Within r2SCAN meta-GGA, tantalum at the (11-24)[1-100] symmetric tilt grain boundary in hcp ruthenium (one solute atom per 0.65 nm²) (remark: this method missed its lab check) is found to have a segregation energy at the most stable site, relative to a substitutional site in bulk Ru (negative = favorable segregation) of -0.42 eV. Within GGA-PBEsol, W at the Ru(0001)/TiN(001) coincidence interface (one solute atom per 1.01 nm², matched at 16:11 surface cells, rotated by 4.3°, TiN strained by 3.1% and -0.2%) (remark: not checked against measurements; an idealized interface, with no sites tried inside the TiN) is found to have a segregation energy at the most stable site, relative to a substitutional site in bulk Ru (negative = favorable segregation) of -0.38 eV. W at the coincidence interface of Ru(0001) with N-terminated wurtzite AlN(000-1) (one solute atom per 0.76 nm², matched at 4:3 surface cells, rotated by 30°, AlN strained by 0.5% and 0.5%) was studied in GGA-PBEsol (remark: not checked against measurements; an idealized interface, with no sites tried inside the AlN), where its segregation energy at the most stable site, relative to a substitutional site in bulk Ru (negative = favorable segregation) equals -0.57 eV. W at the coincidence interface of Ru(0001) with Ta-terminated WC-type TaN(0001) (one solute atom per 1.01 nm², matched at 16:13 surface cells, rotated by 13.9°, TaN strained by 2.2% and 2.2%) was studied in RPBE (remark: not checked against measurements; an idealized interface, with no sites tried inside the TaN), where its segregation energy at the most stable site, relative to a substitutional site in bulk Ru (negative = favorable segregation) equals -0.12 eV. Within GGA-PBEsol, interfacial Ta at coincident Ru(0001)/low-quartz SiO2(0001) (O-terminated) (one solute atom per 0.82 nm², matched at 13:4 surface cells, rotated by 13.9°, SiO2 strained by -0.9% and -0.9%) (remark: not checked against measurements; an idealized interface, with no sites tried inside the SiO2; a lower, rearranged form isn't counted) is found to have a segregation energy at the most stable site, relative to a substitutional site in bulk Ru (negative = favorable segregation) of -2.11 eV. Mo at the coincidence interface of Ru(0001) with two sheets of graphene (one solute atom per 0.82 nm², matched at 13:16 surface cells, rotated by 13.9°, graphene strained by -1% and -1%) was studied in rev-vdW-DF2 (remark: not checked against measurements; an idealized interface, with no sites tried inside the graphene), where its segregation energy at the most stable site, relative to a substitutional site in bulk Ru (negative = favorable segregation) equals -0.34 eV. Within r2SCAN meta-GGA, W at the coincidence interface of Ru(0001) with Al-terminated α-Al2O3(0001) (substituting for Ru 1.0 Å from the interface plane, one solute atom per 0.76 nm², matched at 3:1 surface cells, rotated by 30°, Al2O3 strained by -1.6% and -1.6%) (remark: not checked against measurements; an idealized interface, with no sites tried inside the Al2O3; the cell's two interfaces act on each other across the thin layer) is found to have a ΔE_seg (bulk Ru substitutional reference, negative = exothermic segregation) of 0.05 eV. Mo at the coincidence-site-lattice interface Ru(0001)/bcc Ta(110) (one solute atom per 0.76 nm², matched at 6:5 surface cells, rotated by 19.5°, Ta strained by 0.2% and -1.8%) was studied in GGA-PBEsol (remark: not checked against measurements; an idealized interface, with no sites tried inside the Ta), where its segregation energy at the most stable site, relative to a substitutional site in bulk Ru (negative = favorable segregation) equals -0.11 eV.